Computed values

At the r²SCAN level, GaAlSTe2 [Cc] shows an energy of formation of -0.64 eV/atom.
According to r²SCAN+rVV10, a nitrogen dopant on a boron site in AlB2-type MoB2 (N doping level: 12.5%) has a density of states within about 0.4 eV of the Fermi level of 0.320 states/eV per atom.
According to PBEsol, a gold dopant on a nickel site in MgNiSi [P4/nmm] (substitution level 1/8) has a density of states within about 0.4 eV of the Fermi level of 0.492 states/eV per atom.
According to r²SCAN, Ag3TeSe3F [R3m] has a volume of 26.7 Å³/atom.
At the PBEsol level, Nb3WMo8 [Immm] shows a density of states within about 0.4 eV of the Fermi level of 0.533 states/eV per atom, a shear modulus (Hill average) of 111.3 GPa, a Young's modulus (Hill average) of 292.1 GPa, a Poisson's ratio (Hill average) of 0.312, a longitudinal speed of sound in a polycrystal of 6.158 km/s and a transverse speed of sound in a polycrystal of 3.219 km/s.
At the PBEsol level, CrIr4Rh2Pd [P-4m2] (remark: doubtful) shows a net moment of 0.05 μB/atom.
According to r²SCAN, LaIrAl2(11-20) [R3m] (t_film = 10.9 Å) has a surface energy of 1.30 J/m2.
At the r²SCAN level, Sr2YAgSe4 [P2/m] shows a lattice constant a of 7.333 Å, a lattice constant b of 4.276 Å and a lattice constant c of 7.411 Å.